Calculations on pyrite-type MgSe2 (Pa-3, #205) with DFT-LDA (remark: doubtful: it includes the strain energy of another functional's geometry) yield an energy relative to the Pnnm phase of -48.59 meV atom⁻¹.

Calculations on BPt2 (Fm-3m, #225) with WC (remark: doubtful: it includes the strain energy of another functional's geometry) yield an energy relative to the Pnnm phase of 32.41 meV atom⁻¹.

Calculations on rutile-type calcium dichloride with PET-OMAD-S (machine-learned potential) yield an energy relative to the Pnnm phase of 0.090 meV atom⁻¹.

With r²SCAN+D3(BJ), we obtain for InS (indium(II) sulfide) (R-3m, #166) an energy relative to the Pnnm phase of 11.71 meV atom⁻¹.

With r²SCAN, we obtain for PbO2 (plumbic oxide) (I41/amd, #141) an energy relative to the Pnnm phase of 76.42 meV atom⁻¹.